Computed values

Task: estimate the ωB97X-D3(BJ) result for the gas-phase ligand exchange Cu(Me-amd) + Zn(C2H5)2 → Cu(C2H5) + Zn(Me-amd)(C2H5) (Me-amd: N,N'-dimethylacetamidinate).
Answer: Cu-C distance (new bond in the first product) 1.92 Å, Cu-C Mayer bond order (new bond in the first product) 1.09 and Hirshfeld charge on the Cu in the first product 0.26 e

Q: What does ωB97X-D3(BJ) give for gaseous Cu(CNMe) (name: (methyl isocyanide)copper)?
A: The Cu-C distance (center to ligand) is 1.949 Å.

Task: estimate the ωB97X-D3(BJ) result for gaseous Cu(CO) (name: carbonylcopper).
Answer: Cu-C distance 1.976 Å